[HSEsol] (010) ordered In₀.₆Al₀.₄P surface in No. 8, film thickness 8.1 Å (remark: doubtful: it includes the strain energy of another functional's geometry): surface energy = 0.84 J/m^2
[PBEsol] TiMnSb in P4/nmm, (100) surface, 8.1 Å film: surface energy = 1.75 J/m^2
[HSE06] (110) Ti₅Ru₄Rh surface in No. 123, film thickness 4.3 Å (remark: doubtful: it includes the strain energy of another functional's geometry): surface energy = 2.55 J/m^2
[HISS] (110) HfMnIrRh surface in No. 216, film thickness 4.4 Å (remark: doubtful: it includes the strain energy of another functional's geometry): surface energy = 2.25 J/m^2